Calculated properties

Formula & Symmetry & Case & Method & Remark & Result & expt. \\
\hline
CdSeSnTe & No. 186 & - & rev-vdW-DF2 & - & mean electron effective mass 0.16 electron masses & - \\
SrAgGa3 & I4mm & - & RPA@r2SCAN & doubtful: it includes the strain energy of another functional's geometry & formation energy -0.37 eV per atom & - \\
Mg$_5$MnS$_6$ & No. 12 & - & PET-OMat-S (machine-learned potential) & - & formation energy -1.28 eV per atom & - \\
Cd$_2$S$_3$Se$_2$Zn$_3$ & No. 160 & uniaxially strained by +2.4% along [0001] & PBEsol & - & calculated band gap 0.99 eV & - \\
AlCo$_2$Pb$_2$ & No. 164 & - & r2SCAN & - & volume 19.6 Å³ per atom & - \\
FITeZr & No. 1 & - & rVV10 & - & formation energy -1.80 eV per atom & - \\
AgCu$_4$Ir & No. 156 & uniaxially strained by +3% along [11$\bar{2}$0] & r2SCAN+SOC & doubtful: the average over energy may be far from the value at the Fermi level itself, and can even change the other way & density of states within about 0.2 eV of the Fermi level 0.469 states/eV per atom & - \\
C$_6$FI$_2$N$_3$O$_6$ & No. 5 & uniaxially strained by -2% along [001] & r2SCAN+D3(BJ) & - & energy relative to the unstrained cell 0.201 meV/atom; uniaxial stress, positive in tension -0.207 GPa & - \\
C$_2$Cl$_4$N$_3$P & No. 63 & - & LDA & doubtful & mean electron effective mass 6.57 electron masses & - \\
FeCoPtNi & Pmmm & - & PBEsol & - & lowest optical phonon at the zone centre (negative if imaginary) 139.1 cm⁻¹ & - \\
CoFeIn & No. 156 & - & r2SCAN & doubtful: it includes the strain energy of another functional's geometry & formation energy 0.17 eV per atom & - \\
Hg$_2$PbSe$_2$Te & No. 156 & - & r2SCAN & doubtful & mean distance to the nearest neighbour 2.956 Å; lattice constant c 10.33 Å & - \\
CuSb$_2$Sn & No. 122 & ε$_{biax}$ = -1.5% in the (001) plane & HSE06 & - & calculated band gap 0.00 eV & - \\
YNi7Al4 & Pm & - & HISS & - & calculated band gap 0.00 eV & - \\
CmO2 & Fm-3m & -1.5% biaxial strain in the (111) plane, other dimensions held & EV93 & doubtful & density of states within about 0.2 eV of the Fermi level 0.656 states/eV per atom; mean Fermi velocity 1.948 10⁵ m/s; spin polarisation near the Fermi level 100 % & - \\
CaCl$_8$MgSr$_2$ & No. 65 & ε$_{biax}$ = +2% in the (100) plane & MN12-SX & - & calculated smallest direct gap 5.743 eV & - \\
MgCdHg2Se4 & I-42m & - & SG4 & doubtful: the gap is so narrow that the bands may be inverted & hole mass (harmonic mean over directions) 0.073 m_e & - \\
TlI-type stannous sulfide & - & uniaxially strained by -1.6% along [010] & r2SCAN+rVV10 & - & calculated smallest direct gap 0.852 eV & unstrained SnS (orthorhombic, Pnma): smallest direct gap = 1.3 eV \\
lithium metaantimonate & No. 167 & - & PBEsol & - & shear modulus (Hill average) 100.1 GPa; Young's modulus (Hill average) 246.6 GPa; elastic constant C11 286.3 GPa; elastic constant C12 79.93 GPa; elastic constant C13 98.65 GPa & - \\
PtRu$_3$ & No. 44 & under +4.5% shear between [100] and [010] & HSE06 & - & density of states within about 0.2 eV of the Fermi level 0.773 states/eV per atom; mean Fermi velocity 5.010 10⁵ m/s; energy relative to the unstrained cell 10.28 meV/atom; shear stress 5.339 GPa & - \\
CdMg7S6Se2 & P3m1 & - & PBEsol & - & calculated smallest direct gap 2.258 eV & - \\
AgO$_7$ScV$_2$ & No. 5 & - & r2SCAN & - & volume 13.7 Å³ per atom & - \\
SrCoHgGa2 & P4/mmm & - & revTPSS & - & density of states within about 0.2 eV of the Fermi level 0.598 states/eV per atom & - \\
Co$_2$Cu$_3$NiSn$_2$ & No. 6 & uniaxially strained by -0.5% along [001] & PBEsol & - & density of states within about 0.2 eV of the Fermi level 0.754 states/eV per atom; spin polarisation near the Fermi level -36.13 %; largest spin moment on one atom 0.996 μB; energy relative to the unstrained cell 0.174 meV/atom; uniaxial stress, positive in tension -0.756 GPa & - \\
Co$_5$IrNi & No. 65 & - & MACE-MPA-0 (machine-learned potential) & - & bulk modulus 220 GPa & - \\
CuInTe2 & I-42d & +2% biaxial strain in the (001) plane, other dimensions held & r2SCAN & - & energy relative to the unstrained cell 7.367 meV/atom; mean in-plane stress, positive in tension 1.951 GPa & - \\
Ge$_2$SeSnTe$_2$ & No. 8 & uniaxial ε_[010] = +1.5%, ε$_⊥$ = 0 & LDA & - & energy relative to the unstrained cell 1.858 meV/atom; uniaxial stress, positive in tension 1.495 GPa & - \\
C$_{22}$H$_{24}$S$_2$ & No. 2 & - & GW (G0W0 from r2SCAN) & - & calculated band gap 4.61 eV & - \\
Bi$_4$CrTe$_7$ & No. 12 & ε$_{biax}$ = +0.8% in the (010) plane & r2SCAN & - & calculated band gap 0.00 eV & - \\
GeHg$_3$S$_2$Se$_2$ & No. 65 & - & HSE06 & - & calculated band gap 0.00 eV & - \\
TaCo2Al5 & I4/mmm & at 6 GPa & vdW-DF3-opt1 & - & volume 13.0 Å³ per atom & - \\
Co$_2$FePb & No. 225 & - & HSE06 & - & bulk modulus 105 GPa & - \\